DFT results

compound  space group  system  theory  remark  electron work function [eV]  experiment
FeMn(101) slab  P4/mmm, tetragonal  15.8 Å thick film  LDA  doubtful  5.35  -
WC-type NbN  P-6m2  (11-20) surface, 4.4 Å film  GGA-PBEsol  -  3.90  NbN (phase not stated): work function 3.92 eV
PtS2(001) slab  Pnnm, orthorhombic  5.5 Å thick film  GGA-PBEsol  -  5.08  -
B1 GdN(001) slab  -  4.9 Å thick film  LDA  -  2.56  -
Fe2CoNi(110) slab  P4/mmm, tetragonal  8.1 Å thick film  r²SCAN  -  4.83  -
Pd2AuSn2(11-20) slab  P3m1, trigonal  4.4 Å thick film  GGA-PBEsol  -  4.63  -
LaNiC2(010) slab  Amm2, orthorhombic  6.9 Å thick film  vdW-DF-cx  -  3.21  -
TaWGe2Si2(010) slab  Amm2, orthorhombic  9.3 Å thick film  r²SCAN  -  4.26  -
FeCoB2(010) slab  Pmc21, orthorhombic  11.7 Å thick film  GGA-PBEsol  -  4.77  -
CdO(001) slab  Fm-3m, cubic  20.9 Å thick film  revPBE+D3(BJ)  doubtful  4.56  -
Ag  Fm-3m  (110) surface, 4.4 Å film  GGA-PBEsol  -  4.38  work function 4.5 eV (single crystal, (110) face)
Pb  -  (0001)-cut slab, around 15 angstroms thick, outermost lead swapped out for tin  GGA-PBEsol  -  3.92  -
C  -  substitutional nitrogen in a sheet, on 1 of 32 sublattice sites  r2SCAN+D3(BJ)  -  3.49  -
Hf2ZrSe5Te  -  neutral Te-on-Se antisite (site 3 of 5) in a sheet, 27-atom cell  GGA-PBE  doubtful  4.92  -
PdAu(11-20) slab  R-3m, rhombohedral  8.6 Å thick film  GGA-PBE  -  5.06  -
PtCuO2  Pmna  (110) surface, 9.9 Å film  GGA-PBEsol  -  5.13  -